First-principles data

melt-quenched amorphous Zr0.57Ti0.22Y0.21O1.895 was studied in r2SCAN+rVV10 (remark: a learned potential made the glass), where its c_v (harmonic, 100 K) equals 0.189 J/(g K), its c_v (harmonic, 150 K) equals 0.299 J/(g K), its c_v (harmonic, 200 K) equals 0.384 J/(g K), its c_v (harmonic, 250 K) equals 0.447 J/(g K), its c_v (harmonic, 300 K) equals 0.492 J/(g K) and its c_v (harmonic, 400 K) equals 0.548 J/(g K).
Within DFT (r2SCAN), amorphous Si64Mg14Zn14Al8 oxide (remark: a learned potential made the glass) is found to have an ε(0) of 5.727.
melt-quenched amorphous As24Se76 was studied in r2SCAN+rVV10 (remark: a learned potential made the glass; its conductivities tend to be high), where its glass-limit thermal conductivity at 300 K from Cahill's formula equals 0.24 W m-1 K-1, its Cahill–Pohl κ_min in the high-temperature limit equals 0.24 W m-1 K-1, its longitudinal sound velocity equals 2.04 km/s and its transverse sound velocity v_t equals 1.06 km/s.
melt-quenched amorphous B0.44Ge0.36Si0.2O1.78 was studied in r2SCAN+rVV10 (remark: a learned potential made the glass), where its mean Born charge of B equals 2.23 e, its mean Born charge of Ge equals 3.14 e, its mean Born charge of O equals -1.56 e and its mean Born charge of Si equals 3.29 e.
amorphous La60Ti35Si5 oxide was studied in r2SCAN+rVV10 (remark: a learned potential made the glass), where its c_v (harmonic, 500 K) equals 0.474 J/(g K) and its c_v (harmonic, 600 K) equals 0.487 J/(g K).
Within r2SCAN+rVV10, melt-quenched amorphous Zr0.5Nb0.3La0.2O2.05 (remark: a learned potential made the glass; this method failed its lab check; its conductivities tend to be low) is found to have a harmonic (Allen-Feldman) thermal conductivity at 100 K of 0.443 W m-1 K-1, a harmonic (Allen-Feldman) thermal conductivity at 150 K of 0.618 W m-1 K-1, a harmonic (Allen-Feldman) thermal conductivity at 200 K of 0.744 W m-1 K-1, a harmonic (Allen-Feldman) thermal conductivity at 250 K of 0.833 W m-1 K-1, a harmonic (Allen-Feldman) thermal conductivity at 400 K of 0.973 W m-1 K-1 and a harmonic (Allen-Feldman) thermal conductivity at 500 K of 1.02 W m-1 K-1.
Within r2SCAN+rVV10, amorphous C48B26N26 at 3.254 g/cm³ (remark: a learned potential made the glass; the glass is under strong stress) is found to have a glass-limit thermal conductivity at 300 K from Cahill's formula of 1.9 W m-1 K-1, a Cahill–Pohl κ_min in the high-temperature limit of 5.4 W m-1 K-1, a longitudinal sound velocity of 15.0 km/s and a transverse sound velocity v_t of 9.09 km/s.
melt-quenched amorphous Ge30Se42Si28 was studied in r2SCAN+rVV10 (remark: a learned potential made the glass; this method failed its lab check; its conductivities tend to be low), where its harmonic (Allen-Feldman) thermal conductivity at 100 K equals 0.189 W m-1 K-1, its harmonic (Allen-Feldman) thermal conductivity at 150 K equals 0.207 W m-1 K-1, its harmonic (Allen-Feldman) thermal conductivity at 200 K equals 0.215 W m-1 K-1, its harmonic (Allen-Feldman) thermal conductivity at 250 K equals 0.220 W m-1 K-1, its harmonic (Allen-Feldman) thermal conductivity at 400 K equals 0.225 W m-1 K-1 and its harmonic (Allen-Feldman) thermal conductivity at 500 K equals 0.227 W m-1 K-1.